DFT results

## NaCuHf₂Se₅ [Cmcm, orthorhombic]
r2SCAN results
m*h,a: 0.20 m_0
c-axis hole effective mass: 0.69 m_0
b-axis hole effective mass: 10 m_0

## Ca3MgTe4 [Cmmm]
r2SCAN+rVV10 results
m*h,a: 0.59 m_0
b-axis hole effective mass: 0.66 m_0
c-axis hole effective mass: 0.70 m_0

## manganese tungstate (MnWO₄) [C2/c, monoclinic]
r2SCAN+U+rVV10 results
effective mass of holes at 14° to the bc-plane normal: 3.2 m_0
b-axis hole effective mass: 5.3 m_0
hole effective mass at 14° from the c axis: 6.4 m_0

## CaMg₁₄CoO₁₆ [P4/mmm, tetragonal]
r2SCAN+U results
c-axis hole effective mass: 4.8 m_0

## Cs₂NpSnS₄ [P2/m, monoclinic]
r2SCAN+rVV10 results
mh at 5° to [100]: 0.38 m_0
b-axis hole effective mass: 0.92 m_0
effective hole mass along a direction tilted 5° from the normal to the a–b plane: 2.1 m_0

## RbK₂CuF₈ [P2/m, monoclinic]
r2SCAN results
effective mass of holes in the [101] direction: 48 m_0

## C9H11FN6O2 [P-1]
r2SCAN+rVV10 results
m*h,a: 6.5 m_0
hole mass mh at 6 degrees from [011̄]: 17 m_0

## C₂H₁₄N₂O₁₆P₄Sc₂ [P2/c, monoclinic]
r2SCAN+rVV10 results
hole mass mh at 8 degrees from [101]: 5.5 m_0
b-axis hole effective mass: 7.8 m_0
hole mass mh at 4 degrees from [101̄]: 43 m_0

## Ba₂ZnN₂ [I4/mmm, tetragonal]
r2SCAN results
mh* (ab plane): 0.73 m_0
c-axis hole effective mass: 2.7 m_0

## Ra₂LaPaO₆ [C2/m, monoclinic]
r2SCAN results
hole effective mass at 9° from the c axis: 1.0 m_0
b-axis hole effective mass: 1.1 m_0
effective mass of holes at 9° to the bc-plane normal: 2.7 m_0

## potassium hexachlorocadmate (K₄CdCl₆) [R3̄c, rhombohedral]
r2SCAN+rVV10 results
mh* (ab plane): 4.8 m_0
c-axis hole effective mass: 6.2 m_0

## gadolinium pyrosilicate (Gd₂Si₂O₇) [P2₁/c, monoclinic]
r2SCAN results
mh at 21° to [100]: 2.9 m_0
hole mass mh at 15 degrees from [101]: 3.2 m_0
b-axis hole effective mass: 3.9 m_0

## YVPt2Sn2 [Pmn21]
r2SCAN results
m*h,a: 0.72 m_0
c-axis hole effective mass: 1.5 m_0
b-axis hole effective mass: 15 m_0

## CaNiAs2O7 [P21/c]
r2SCAN+U results
b-axis hole effective mass: 11 m_0

## LiTi₃Cl₈ [Cm, monoclinic]
r2SCAN+U+rVV10 results
m*h,a: 2.8 m_0
b-axis hole effective mass: 5.6 m_0

## K₂Sc₂ZrSe₆ [C2/m, monoclinic]
r2SCAN+rVV10 results
m*h,a: 0.36 m_0
b-axis hole effective mass: 0.37 m_0
effective mass of holes along c*: 11 m_0

## Rb₂LiRuBr₆ [C2/m, monoclinic]
r2SCAN+rVV10 results
b-axis hole effective mass: 3.5 m_0
effective hole mass along a direction tilted 2° from the normal to the a–b plane: 4.6 m_0
mh at 2° to [100]: 9.7 m_0

## Rb3HSe2O8 [C2/m]
r2SCAN results
m*h,a: 5.5 m_0
b-axis hole effective mass: 6.2 m_0
effective mass of holes along c*: 35 m_0

## Nd₃GaO₆ [Cmc2₁, orthorhombic]
r2SCAN results
c-axis hole effective mass: 0.96 m_0
b-axis hole effective mass: 7.7 m_0
m*h,a: 11 m_0

## Ga(SH)S [Pna21]
r2SCAN results
m*h,a: 0.77 m_0
b-axis hole effective mass: 3.3 m_0
c-axis hole effective mass: 3.4 m_0

## C₁₄H₂₀N₂NiO₈S₂ [P1̄, triclinic]
r2SCAN+rVV10 results
m*h,a: 4.5 m_0

## Pb(BF₄)₂ [C2/m, monoclinic]
r2SCAN results
b-axis hole effective mass: 1.9 m_0
effective hole mass along a direction tilted 13° from the normal to the a–b plane: 12 m_0
mh at 13° to [100]: 16 m_0

## SrLaFeVO6 [P1]
r2SCAN+U results
hole mass mh at 3 degrees from [11̄0]: 5.1 m_0
effective hole mass along a direction tilted 3° from the normal to the a–b plane: 36 m_0

## C₁₁H₁₆Cl₄ [P2₁, monoclinic]
r2SCAN+rVV10 results
b-axis hole effective mass: 17 m_0
hole effective mass at 8° from the c axis: 29 m_0